r2SCAN+rVV10 run on triclinic CuSnF6 [P-1], face: (1 1 1) finished: E_surf of the energetically most favourable (111) termination = 0.49 J m-2
DFT (r2SCAN) run on cubic spinel ZnGa2O4, face: (1 1 1) finished: E_surf of the energetically most favourable (111) termination = 1.83 J m-2